First-principles data

DFT-r2SCAN run on YCu5Al7 [Imm2] finished: wavelength of the dip in reflectivity = 720 nm, R at the reflectance dip = 59 %
r2SCAN+rVV10 run on Y3PdTe2 [C2/m] finished: wavelength of the dip in reflectivity = 710 nm, R at the reflectance dip = 22 %